| Formula | Symmetry | System | Functional | Calculated electronic band gap [eV] |
|---|---|---|---|---|
| monoclinic Ga1 Ge1 Ta2 V2 | C2/m | - | HSE | 0.00 |
| RhZn2Al6 | P-62m | - | HSE03 | 0.00 |
| La4AsTe3 | R-3m | (10-10) surface, 6.4 Å film | HSE | 0.00 |
| tetragonal Ba2 Bi3 O2 Sr4 | I4/mmm | - | r²SCAN | 0.00 |
| orthorhombic Mn1 Ni6 Pt5 | Cmmm | - | GGA-PBEsol | 0.00 |
| F1 Ge1 Sr1 | - | (11-20)-oriented film, thickness t ≈ 8 Å (ordered-cell indices), Pb substitution at the outermost Ge sites | HSEsol | 0.48 |
| trigonal La1 Sr2 Te3 | P-3m1 | - | HSE | 0.00 |
| β-strontium carbodiimide (11-20) surface | - | t_film = 7.9 Å | HSE | 3.53 |